Simulation summary

amorphous SiO2 with 4.1 OH per nm², band of the Si-O stretch of OH bonded to Ru and Si (one mode per cell) at the reacting site before the step O-H* + O-Ru(EtCp)* → (O)2Ru* + EtCpH (earlier: Ru(EtCp)(dmpd) binds at O-H and loses dmpd as Hdmpd; dmpd = 2,4-dimethylpentadienyl), 1.5 nm² cell
functional: PBEsol
remark: one small patch, and a learned potential made the glass
mean length of the bonds involved in the stretch: 1.664 Å